First-principles data

LDA predicts that Ga2AlN2Sb (space group P3m1, no. 156) has a softest optical mode frequency at q = 0 (negative if unstable) of 35.55 cm-1. MEAM (force field) gives CaF2-type PtAl2 (biaxially strained by -1% in the (001) plane) a softest optical mode frequency at q = 0 (negative if unstable) of -36.48 cm-1.